free-standing 2H-MoS$_2$ monolayer with an adsorbed Zr atom by hybrid DFT (HSE06) (remark: the same atoms are lower as another defect; such sites, shapes and spins missed their lab check) → height of the Zr atom above the sheet's outer atomic plane (charge +1) 1.60 Å, Bader charge of the Zr atom (charge +1) 1.42 e, distance from the Zr atom to its nearest neighbour, S (charge 0) 2.30 Å, height of the Zr atom above the sheet's outer atomic plane (charge 0) 1.19 Å, Bader charge of the Zr atom (charge 0) 1.61 e, net spin moment (charge -1) 1 μB